Relaxed structures from a DFT study of P on N's site at the threading screw (c-type) dislocation in AlN (P63mc)

They can include metastable forms and reference structures, such as a clean host or a free molecule. Learned potentials proposed many of the starting structures, and made any amorphous part.

The defect in the dipole's cell (Al336N335P, charge +2), relaxed in r2SCAN:
672
Lattice="17.0646 -18.8737 2.4891 20.2065 18.8737 -2.4891 0 0 9.9566" pbc="T T T"
N 26.647 11.661 -1.415
N 15.854 14.342 -1.359
N 17.377 11.683 -1.344
N 20.46 11.695 -1.213
N 23.557 11.684 -1.237
N 18.916 14.411 -1.12
N 22.016 14.399 -1.062
Al 14.227 9.897 -1.028
Al 26.675 9.863 -0.864
Al 15.793 7.23 -0.825
Al 17.35 9.889 -0.772
Al 15.804 12.546 -0.846
N 20.472 17.109 -0.821
Al 25.113 7.178 -0.723
Al 20.452 9.89 -0.655
Al 23.563 9.881 -0.685
Al 25.126 12.569 -0.677
Al 18.89 7.196 -0.642
Al 21.997 7.194 -0.606
Al 18.906 12.587 -0.637
Al 22.016 12.581 -0.581
Al 17.331 4.51 -0.549
Al 23.542 4.503 -0.482
Al 17.359 15.28 -0.545
Al 20.431 4.504 -0.447
Al 20.472 15.278 -0.41
Al 18.875 1.813 -0.216
Al 21.967 1.813 -0.189
N 31.265 1.828 -0.124
N 4.929 4.517 -0.121
Al 1.833 0.887 0.07
Al 4.918 0.884 0.075
Al 36.006 0.886 0.115
N 7.989 4.629 0.085
Al 14.102 -0.925 0.2
Al 23.507 -0.875 0.157
Al 7.952 0.928 0.239
Al 32.833 0.955 0.226
N 9.339 2.086 0.168
N 32.832 4.493 0.197
Al 26.592 -0.882 0.347
N 9.6 7.226 0.395
Al 15.755 -3.584 0.496
Al 6.468 3.601 0.467
N 11.152 9.912 0.541
N 11.063 -4.518 0.598
Al 25.055 -3.585 0.559
N 11.16 4.522 0.581
N 29.779 -4.469 0.682
Al 11.064 1.499 0.669
N 29.711 4.442 0.722
Al 12.657 -3.538 0.823
Al 7.983 6.359 0.799
N 12.707 7.221 0.755
Al 26.609 -6.304 0.899
Al 29.772 -1.418 0.943
Al 31.337 3.482 0.886
Al 9.454 3.782 0.874
N 28.191 7.156 0.903
N 14.255 9.912 0.873
Al 28.108 -3.673 0.964
N 12.868 1.972 1.033
N 26.638 9.855 1.036
N 7.981 -4.501 1.052
N 31.511 -1.935 1.105
N 14.274 4.564 1.096
N 15.811 7.22 1.076
N 17.36 9.904 1.128
N 15.813 12.599 1.052
Al 11.128 -6.3 1.178
N 9.567 -1.743 1.217
N 26.619 4.458 1.189
Al 11.116 6.316 1.162
N 25.084 7.169 1.174
N 20.45 9.896 1.247
N 23.545 9.885 1.216
N 25.097 12.584 1.225
Al 9.572 -9.011 1.325
Al 29.733 -6.292 1.268
N 4.909 -4.487 1.34
Al 29.786 6.248 1.297
N 18.894 7.187 1.258
N 21.989 7.182 1.295
Al 12.669 9.007 1.314
N 18.909 12.61 1.264
N 22.004 12.598 1.319
N 28.141 1.7 1.448
N 17.334 4.48 1.35
N 23.528 4.473 1.42
N 17.362 15.316 1.352
Al 9.567 -3.626 1.505
N 6.44 -1.782 1.518
N 20.428 4.476 1.454
Al 28.225 8.96 1.478
Al 14.226 11.69 1.463
N 20.463 15.304 1.489
Al 8.02 -6.313 1.551
Al 31.35 -3.696 1.593
N 34.434 -1.735 1.581
N 15.754 1.752 1.585
Al 12.697 3.689 1.555
Al 14.23 6.351 1.574
Al 15.785 9.011 1.617
N 3.366 -1.774 1.654
N 18.86 1.772 1.685
N 21.958 1.774 1.712
N 25.031 1.773 1.657
Al 28.2 3.616 1.673
Al 26.658 6.289 1.673
Al 25.106 8.974 1.731
Al 26.657 11.638 1.668
Al 17.349 11.685 1.737
Al 15.801 14.362 1.722
Al 17.325 6.301 1.817
Al 18.892 8.991 1.8
Al 21.999 8.99 1.841
Al 23.561 11.677 1.841
Al 6.478 -3.616 1.909
Al 15.758 3.61 1.918
Al 20.433 6.297 1.926
Al 23.542 6.297 1.887
Al 20.453 11.686 1.864
N 17.289 -0.929 1.998
N 20.413 -0.92 2
N 1.821 0.926 1.97
N 4.919 0.93 1.98
N 35.978 0.936 2.008
Al 25.081 3.618 2.025
Al 18.905 14.382 1.956
Al 22.016 14.375 2.015
Al 3.372 -3.604 2.064
N 14.081 -0.978 2.119
N 23.53 -0.922 2.057
N 7.957 0.939 2.103
N 32.77 1.012 2.148
Al 18.864 3.605 2.089
Al 21.97 3.607 2.12
Al 7.894 -0.89 2.212
N 26.633 -0.948 2.226
Al 32.886 -0.88 2.214
Al 10.676 -0.721 2.197
Al 14.117 0.947 2.19
N 18.887 -14.368 2.315
N 18.862 -3.609 2.267
N 21.978 -3.605 2.294
Al 4.912 -0.912 2.323
Al 17.293 0.911 2.345
Al 20.474 17.067 2.257
N 15.766 -14.366 2.404
N 20.426 -6.288 2.444
N 15.741 -3.621 2.391
Al 1.826 -0.907 2.357
Al 35.999 -0.902 2.351
Al 29.245 0.697 2.443
Al 20.397 0.913 2.392
Al 23.48 0.918 2.411
Al 26.486 0.906 2.366
N 10.98 0.997 2.431
N 6.485 3.627 2.373
N 17.324 -11.683 2.503
N 20.436 -11.67 2.475
N 18.876 -8.985 2.516
N 17.313 -6.3 2.492
N 23.542 -6.287 2.547
N 25.09 -3.609 2.457
N 23.531 -11.63 2.597
N 15.764 -9.007 2.627
N 21.984 -8.966 2.551
N 14.201 -11.686 2.684
N 25.103 -8.971 2.734
N 14.201 -6.349 2.689
N 12.63 -3.691 2.728
Al 15.724 -1.77 2.73
Al 18.848 -1.781 2.675
Al 21.953 -1.78 2.704
N 29.66 -1.013 2.696
Al 3.378 1.787 2.658
N 9.558 3.705 2.732
N 8.03 6.339 2.699
Al 20.441 -15.289 2.839
N 26.65 -6.29 2.798
Al 25.046 -1.784 2.833
Al 6.451 1.789 2.761
Al 34.445 1.799 2.752
N 31.295 3.651 2.803
Al 17.342 -15.285 2.855
N 12.636 -9.01 2.884
Al 20.411 -4.476 2.923
N 28.178 -3.62 2.86
Al 14.241 -15.279 3.018
Al 18.889 -12.59 3.021
N 11.069 -11.707 2.998
Al 17.314 -4.48 2.97
Al 23.508 -4.478 3.021
Al 9.498 1.857 3.031
Al 4.923 4.493 2.954
Al 15.788 -12.588 3.123
Al 21.98 -12.578 3.069
Al 17.336 -9.895 3.138
Al 20.429 -9.881 3.103
Al 18.874 -7.182 3.071
Al 21.967 -7.172 3.103
N 11.079 -6.319 3.079
N 11.158 6.293 3.062
Al 23.516 -9.858 3.22
N 9.531 -9.013 3.223
Al 15.785 -7.209 3.191
N 29.771 -6.268 3.166
Al 14.233 -4.547 3.175
Al 28.121 -1.82 3.241
Al 7.984 4.532 3.217
Al 32.911 4.534 3.232
N 29.735 6.265 3.202
N 12.704 8.992 3.214
Al 14.231 -9.896 3.32
Al 25.065 -7.182 3.282
Al 26.585 -4.502 3.298
Al 12.718 -1.969 3.318
Al 12.676 -12.593 3.37
N 9.425 -3.735 3.375
Al 31.417 1.949 3.396
N 28.192 8.962 3.379
N 14.256 11.691 3.362
Al 26.63 -9.865 3.472
Al 12.674 -7.216 3.475
N 7.958 -6.345 3.452
N 31.33 -3.578 3.475
N 12.664 3.529 3.452
N 28.07 3.68 3.543
N 14.244 6.284 3.468
Al 9.565 7.205 3.467
N 15.803 8.99 3.516
Al 11.121 -9.915 3.625
Al 28.177 -7.18 3.588
N 26.609 6.307 3.574
N 25.081 8.98 3.632
Al 11.117 9.897 3.622
N 17.365 11.688 3.635
N 26.637 11.652 3.569
N 15.826 14.379 3.615
Al 11.098 -4.528 3.663
Al 11.073 4.508 3.679
N 17.341 6.277 3.716
N 18.902 8.982 3.699
N 21.994 8.984 3.742
N 23.551 11.691 3.742
Al 9.566 -7.226 3.838
Al 29.719 -4.504 3.755
N 6.435 -3.583 3.819
N 10.963 -1.374 3.796
N 15.777 3.568 3.809
Al 29.754 4.491 3.782
N 20.438 6.277 3.825
N 23.529 6.277 3.788
Al 12.659 7.201 3.846
N 20.456 11.695 3.766
N 25.062 3.581 3.93
N 18.911 14.406 3.859
N 22.015 14.402 3.917
N 3.35 -3.576 3.964
N 29.63 1.366 3.99
N 18.874 3.577 3.986
N 21.97 3.576 4.019
Al 28.22 7.185 3.974
Al 14.222 9.891 3.952
N 7.913 -0.869 4.061
N 32.86 -0.844 4.11
N 14.108 0.867 4.104
Al 14.187 4.493 4.149
Al 26.665 9.863 4.118
Al 15.791 12.567 4.121
Al 7.971 -4.605 4.168
Al 9.29 -2.064 4.196
Al 31.305 -1.844 4.185
N 4.896 -0.877 4.223
N 35.984 -0.871 4.245
N 17.292 0.878 4.237
N 26.542 0.882 4.23
Al 15.769 7.198 4.153
Al 17.338 9.886 4.204
N 20.478 17.105 4.157
N 1.814 -0.877 4.256
N 20.407 0.884 4.29
N 23.498 0.883 4.307
Al 12.431 1.764 4.256
Al 26.607 4.582 4.292
Al 18.877 7.193 4.334
Al 25.089 7.209 4.258
Al 20.445 9.89 4.324
Al 23.553 9.891 4.295
Al 18.901 12.585 4.342
Al 25.123 12.574 4.302
Al 4.911 -4.51 4.418
Al 27.945 2.039 4.427
Al 17.299 4.499 4.426
Al 21.985 7.198 4.373
Al 22.012 12.584 4.398
Al 17.354 15.275 4.434
Al 20.414 4.504 4.53
Al 23.518 4.512 4.498
N 15.793 -1.826 4.626
N 18.878 -1.809 4.574
N 21.986 -1.806 4.603
Al 34.413 -1.803 4.638
N 3.409 1.816 4.557
Al 15.687 1.805 4.603
N 34.517 1.851 4.634
Al 20.47 15.276 4.569
N 20.442 -15.257 4.739
Al 3.367 -1.811 4.739
Al 6.445 -1.812 4.656
N 25.12 -1.801 4.728
N 6.539 1.815 4.663
N 17.331 -15.253 4.754
N 20.432 -4.493 4.824
Al 18.837 1.812 4.755
Al 21.943 1.818 4.795
Al 25.021 1.836 4.761
N 14.215 -15.238 4.91
N 18.888 -12.571 4.92
N 17.322 -4.507 4.869
N 23.553 -4.487 4.922
N 9.721 1.864 4.89
N 4.957 4.509 4.856
N 15.772 -12.568 5.021
N 21.996 -12.561 4.97
N 17.333 -9.892 5.037
N 20.44 -9.875 5.004
N 18.881 -7.19 4.971
N 21.993 -7.176 5.004
Al 1.859 0.888 5.047
N 23.547 -9.859 5.119
N 15.785 -7.231 5.09
N 14.259 -4.625 5.071
Al 17.328 -0.881 5.071
Al 20.415 -0.879 5.077
Al 23.512 -0.873 5.131
Al 4.961 0.882 5.064
Al 36.055 0.895 5.072
N 8.069 4.527 5.107
N 32.942 4.627 5.127
Al 17.35 -17.081 5.156
N 14.211 -9.884 5.218
N 25.107 -7.18 5.181
N 26.664 -4.488 5.192
N 12.905 -2.086 5.152
N 28.312 -1.75 5.17
Al 14.291 -0.928 5.226
Al 8.149 0.923 5.168
N 31.644 2.093 5.225
N 12.654 -12.547 5.259
Al 18.872 -3.577 5.346
Al 26.611 -0.837 5.295
Al 33.058 0.957 5.261
Al 18.896 -14.387 5.393
N 26.666 -9.87 5.371
N 12.645 -7.222 5.378
Al 21.969 -3.574 5.374
N 9.615 7.215 5.365
Al 15.799 -14.382 5.485
N 11.088 -9.911 5.527
N 28.221 -7.182 5.487
Al 20.425 -6.273 5.523
Al 15.778 -3.598 5.457
Al 25.066 -3.569 5.546
Al 6.494 3.585 5.463
N 11.156 9.912 5.521
Al 17.345 -11.69 5.582
Al 20.436 -11.681 5.553
Al 18.885 -8.982 5.593
Al 21.976 -8.969 5.632
Al 17.332 -6.287 5.566
Al 23.524 -6.273 5.627
N 11.084 -4.521 5.563
N 29.775 -4.502 5.648
Al 11.179 -1.505 5.649
N 11.182 4.516 5.573
Al 23.52 -11.66 5.685
Al 15.796 -9.005 5.707
N 9.535 -7.222 5.739
N 29.741 4.452 5.68
N 12.704 7.211 5.742
Al 14.243 -11.677 5.755
Al 25.078 -8.975 5.813
Al 14.261 -6.357 5.782
Al 29.958 1.549 5.779
Al 9.588 3.535 5.796
Al 8.025 6.304 5.77
Al 26.624 -6.287 5.874
Al 12.79 -3.783 5.858
Al 28.168 -3.602 5.901
Al 31.494 3.799 5.917
N 28.192 7.171 5.877
N 14.254 9.909 5.851
Al 12.677 -9.008 5.962
N 9.374 -1.973 6.009
N 14.261 4.496 6.032
N 15.803 7.203 6.049
N 26.648 9.878 6.019
N 15.819 12.591 6.02
Al 11.127 -11.697 6.085
Al 11.126 -6.317 6.143
N 7.967 -4.566 6.073
N 31.288 -1.847 6.09
N 17.359 9.896 6.103
N 12.674 1.739 6.2
N 26.63 4.496 6.2
Al 11.115 6.295 6.152
N 18.895 7.187 6.235
N 25.087 7.184 6.16
N 20.451 9.896 6.225
N 23.548 9.892 6.196
N 18.912 12.607 6.243
N 25.109 12.596 6.202
Al 9.574 -9.009 6.3
Al 29.728 -6.293 6.254
N 4.907 -4.479 6.319
Al 29.684 -1.07 6.316
N 28.148 1.848 6.268
N 17.334 4.485 6.328
Al 29.782 6.269 6.272
N 21.991 7.184 6.274
Al 12.671 9 6.293
N 22.009 12.6 6.298
N 17.371 15.318 6.34
N 20.433 4.478 6.431
N 23.533 4.473 6.397
Al 14.229 11.689 6.436
Al 9.544 -3.691 6.533
Al 31.297 -3.652 6.519
N 34.429 -1.762 6.535
N 15.803 1.781 6.507
Al 12.676 3.621 6.485
Al 14.224 6.307 6.527
Al 28.23 8.973 6.458
N 20.473 15.304 6.468
Al 8.013 -6.353 6.554
N 3.381 -1.77 6.64
N 6.489 -1.752 6.552
Al 15.782 8.999 6.59
Al 26.68 11.672 6.646
N 18.877 1.777 6.655
N 21.979 1.777 6.694
N 25.095 1.764 6.653
Al 28.198 3.636 6.7
Al 26.663 6.313 6.672
Al 25.112 8.99 6.713
Al 17.353 11.676 6.713
Al 15.824 14.334 6.7
Al 17.326 6.303 6.794
Al 18.893 8.989 6.777
Al 22.002 8.992 6.82
Al 20.458 11.687 6.843
Al 23.57 11.685 6.819
Al 6.483 -3.61 6.889
N 1.858 0.926 6.947
Al 15.765 3.615 6.895
Al 20.436 6.298 6.903
Al 23.546 6.299 6.866
Al 18.916 14.38 6.936
Al 3.375 -3.601 7.047
N 17.328 -0.927 6.976
N 20.424 -0.918 6.978
N 23.517 -0.918 7.026
N 4.967 0.932 6.959
N 36.055 0.937 6.972
Al 25.089 3.618 7.004
Al 22.028 14.378 6.993
N 17.374 -17.05 7.051
N 14.287 -0.94 7.091
N 33.092 0.945 7.101
N 8.171 0.979 7.088
Al 18.87 3.608 7.063
Al 21.977 3.609 7.101
N 18.874 -3.608 7.247
Al 8.123 -0.947 7.16
N 26.591 -0.918 7.172
Al 32.93 -0.873 7.19
N 30.377 0.506 7.237
Al 11.57 0.711 7.18
Al 14.35 0.887 7.199
Al 20.495 17.07 7.233
N 18.906 -14.366 7.293
N 21.983 -3.604 7.273
Al 1.838 -0.907 7.335
Al 4.948 -0.909 7.306
Al 36.006 -0.899 7.314
Al 17.331 0.914 7.319
Al 26.666 0.967 7.344
N 15.799 -14.354 7.383
N 20.433 -6.292 7.423
N 15.763 -3.623 7.363
N 25.093 -3.596 7.442
N 11.261 -1.005 7.414
Al 20.416 0.916 7.368
Al 23.52 0.921 7.385
N 6.508 3.624 7.358
N 17.339 -11.677 7.481
N 20.45 -11.674 7.454
N 18.884 -8.985 7.494
N 21.994 -8.975 7.531
N 17.322 -6.301 7.468
N 23.547 -6.288 7.526
N 23.557 -11.661 7.581
N 15.777 -8.993 7.607
Al 3.41 1.787 7.633
N 14.233 -11.644 7.655
N 25.109 -8.977 7.712
N 14.217 -6.335 7.683
N 12.686 -3.706 7.717
Al 18.868 -1.78 7.659
Al 21.955 -1.778 7.684
Al 6.526 1.772 7.696
N 9.617 3.69 7.701
N 8.044 6.351 7.661
Al 17.364 -15.283 7.835
Al 20.46 -15.289 7.817
N 26.656 -6.294 7.77
N 28.197 -3.608 7.789
Al 15.794 -1.787 7.753
Al 25.021 -1.759 7.8
Al 34.564 1.799 7.775
N 31.35 3.635 7.762
N 12.641 -8.999 7.863
Al 17.326 -4.485 7.945
Al 20.418 -4.478 7.902
Al 4.936 4.487 7.936
Al 14.275 -15.258 7.984
Al 18.899 -12.589 7.999
N 11.086 -11.692 7.99
Al 18.88 -7.184 8.05
N 11.084 -6.294 8.045
Al 23.511 -4.478 7.999
Al 12.745 -1.859 8.02
Al 31.591 1.797 7.988
Al 15.803 -12.575 8.097
Al 21.994 -12.587 8.051
Al 17.344 -9.89 8.118
Al 20.436 -9.884 8.082
Al 21.974 -7.177 8.081
Al 8.013 4.547 8.146
N 11.163 6.317 8.053
Al 23.529 -9.876 8.197
N 9.536 -8.993 8.202
Al 15.796 -7.201 8.179
N 29.772 -6.251 8.157
Al 14.261 -4.53 8.203
Al 27.929 -1.847 8.197
N 29.737 6.21 8.174
N 12.708 9.006 8.192
Al 14.245 -9.871 8.301
Al 25.069 -7.186 8.258
Al 26.594 -4.506 8.251
Al 9.528 1.967 8.291
Al 32.932 4.502 8.264
N 14.262 11.697 8.335
Al 12.728 -12.521 8.36
Al 26.634 -9.875 8.448
Al 12.678 -7.203 8.449
N 7.998 -6.287 8.449
N 31.361 -3.579 8.424
N 9.577 -3.532 8.431
N 12.819 3.732 8.354
N 14.285 6.34 8.428
Al 9.568 7.211 8.45
N 28.197 8.942 8.358
N 15.815 9.009 8.491
Al 11.124 -9.898 8.607
Al 28.181 -7.177 8.568
P 29.621 -0.218 8.593
N 28.199 3.437 8.599
Al 11.146 4.525 8.639
N 26.647 6.237 8.567
N 25.097 8.962 8.611
Al 11.118 9.9 8.599
Al 11.168 -4.51 8.661
Al 29.732 -4.474 8.732
N 17.355 6.286 8.697
N 18.91 8.983 8.678
N 22.001 8.981 8.72
Al 9.583 -7.205 8.829
N 6.465 -3.568 8.78
N 11.283 1.37 8.775
N 15.809 3.582 8.805
Al 29.82 4.427 8.787
N 20.448 6.277 8.803
N 23.541 6.268 8.764
Al 12.676 7.218 8.812
N 3.368 -3.575 8.945
N 25.079 3.56 8.896
N 14.334 0.868 9.046
N 18.895 3.578 8.963
N 21.987 3.575 9
Al 28.235 7.157 8.963
Al 8.052 -4.496 9.126
N 8.131 -0.865 9.074
N 32.977 -0.832 9.063
Al 14.271 4.602 9.149
Al 31.587 -1.935 9.25
Al 9.8 -1.768 9.23
N 1.836 -0.877 9.234
N 4.951 -0.876 9.199
N 36.016 -0.865 9.214
N 17.351 0.879 9.218
Al 12.954 2.061 9.177
N 20.43 0.881 9.266
N 23.522 0.874 9.279
N 26.606 0.857 9.255
Al 26.672 4.467 9.262
Al 4.941 -4.498 9.394
Al 28.221 1.714 9.525
N 3.375 1.817 9.531
Al 6.552 -1.805 9.571
N 18.856 -1.807 9.559
N 21.979 -1.806 9.585
Al 34.472 -1.791 9.635
N 6.456 1.83 9.591
Al 15.798 1.811 9.646
N 17.348 -15.253 9.736
N 20.458 -15.256 9.717
Al 3.401 -1.807 9.709
N 15.716 -1.812 9.654
N 25.102 -1.811 9.705
Al 25.065 1.818 9.713
N 34.426 1.821 9.678
N 17.299 -4.5 9.848
N 20.421 -4.492 9.802
N 14.241 -15.246 9.889
N 18.891 -12.568 9.899
N 23.54 -4.494 9.899
N 12.534 -1.864 9.878
N 15.776 -12.563 9.997
N 22.001 -12.565 9.951
N 17.326 -9.882 10.017
N 20.437 -9.874 9.982
N 18.871 -7.186 9.951
N 21.986 -7.177 9.981
Al 17.389 -17.083 10.138
N 23.545 -9.861 10.094
N 15.759 -7.203 10.076
N 14.18 -4.525 10.094
N 28.17 -1.909 10.085
Al 17.293 -0.879 10.06
Al 20.406 -0.88 10.057
N 14.206 -9.884 10.2
N 25.098 -7.189 10.157
N 26.642 -4.526 10.151
N 12.666 -12.572 10.259
N 26.667 -9.866 10.349
N 12.63 -7.215 10.348
Al 18.858 -3.577 10.325
Al 18.907 -14.384 10.372
Al 21.961 -3.577 10.352
Al 15.811 -14.375 10.459
Al 20.439 -11.681 10.531
N 11.085 -9.92 10.505
N 28.22 -7.176 10.468
Al 17.321 -6.279 10.549
Al 20.419 -6.273 10.501
Al 17.345 -11.684 10.56
Al 18.881 -8.979 10.572
Al 21.974 -8.97 10.608
Al 23.518 -6.278 10.604
Al 14.247 -11.679 10.745
Al 23.526 -11.661 10.654
Al 15.785 -8.99 10.688
N 9.539 -7.218 10.726
Al 25.074 -8.979 10.79
Al 14.22 -6.304 10.754
Al 12.671 -9.002 10.94
Al 11.123 -11.713 11.059
N 17.335 -17.057 12.039
